Simulation summary

At the r2SCAN+rVV10 level, a 2-atom Mn cluster on α-cristobalite SiO2(101) with 4.9 single silanols per nm² (lowest form found, unreacted with the surface) (remark: this method missed its lab check) shows an average adatom–adatom binding energy per atom of the cluster, isolated-adatom reference (positive = attractive) of 0.27 eV, an energy to remove one atom from the cluster as an isolated adatom of 0.55 eV and an E_b = (E_slab + n E_atom − E_cluster/slab)/n of 0.71 eV.